Computed values

| Compound | Space group | Method | Remark | Direct-transition absorption onset at α = 1 × 10⁴ cm⁻¹ [eV] | Computed absorption onset relative to the band gap [eV] | Direct-transition absorption onset at α = 10 × 10⁴ cm⁻¹ [eV] | α at 589 nm (direct transitions only) [per μm] | Ideal solar cell efficiency η (thickness L = 0.5 μm, direct absorption) [%] |
|---|---|---|---|---|---|---|---|---|
| Pb2CoWO6 | C2/m | r2SCAN+U shifted to the HSE06 gap | - | 3.47 | 0.53 | 3.75 | 0.00 | 1.4 |
| IrHgRbCl6 | P312 | r2SCAN+rVV10 shifted to the HSE06 gap | - | 3.57 | 0.19 | 3.64 | 0.00 | 0.9 |
| aluminium phosphate | C2 | r2SCAN shifted to the HSE06 gap | - | 8.97 | 1.54 | 9.53 | 0.00 | 0.0 |
| ScCuNa2F7 | Pnma | r2SCAN shifted to the HSE06 gap | - | 4.73 | 0.02 | 4.80 | 0.00 | 0.0 |
| GdTmAg2O4 | P-3m1 | r2SCAN shifted to the HSE06 gap | 4f levels left out | 4.52 | 0.77 | 4.58 | 0.00 | 0.0 |
| PaCa2Rb3Se6 | C2/m | r2SCAN+rVV10 shifted to the HSE06 gap | - | 3.10 | 0.03 | 3.37 | 0.00 | 3.0 |
| C6H10N4 | P21/c | r2SCAN+rVV10 shifted to the HSE06 gap | - | 3.88 | 0.09 | 4.11 | 0.00 | 0.1 |
| ZnC4N6 | Pnma | r2SCAN+rVV10 shifted to the HSE06 gap | - | 6.13 | 0.03 | 6.25 | 0.00 | 0.0 |
| NaSrAmWO6 | Cm | r2SCAN shifted to the HSE06 gap | - | 3.17 | 0.12 | 3.22 | 0.00 | 2.3 |
| KNaZnH4 | P21/m | r2SCAN shifted to the HSE06 gap | - | 5.48 | 0.26 | 5.73 | 0.00 | 0.0 |
| Sr2FeCO3F5 | P2_1/c | r2SCAN+U shifted to the HSE06 gap | - | 4.31 | 0.26 | 5.31 | 0.00 | 0.0 |
| Cs2Sb2OF10 | P2/c | r2SCAN shifted to the HSE06 gap | - | 6.66 | 0.30 | 7.88 | 0.00 | 0.0 |
| AuKCl2 | R-3m | r2SCAN+rVV10 shifted to the HSE06 gap | - | 5.62 | 0.65 | 6.03 | 0.00 | 0.0 |
| C6H10F6N2Si | P2/c | r2SCAN+rVV10 shifted to the HSE06 gap | - | 5.48 | 0.02 | 5.54 | 0.00 | 0.0 |
| C16H12N2S | P-1 | r2SCAN+rVV10 shifted to the HSE06 gap | - | 3.84 | 0.02 | 3.90 | 0.00 | 0.2 |
| RaPbS2O8 | Pmc2_1 | r2SCAN shifted to the HSE06 gap | - | 6.19 | 0.02 | 6.51 | 0.00 | 0.0 |